First-principles data

[r2SCAN] Ti2ZnN [R-3m, #166]: electrical resistivity at 300 K = 34.0 uOhm cm
[PBEsol] GaAlSb2 [R3m], +2.4% biaxial strain in the (0001) plane: calculated energy gap = 0.00 eV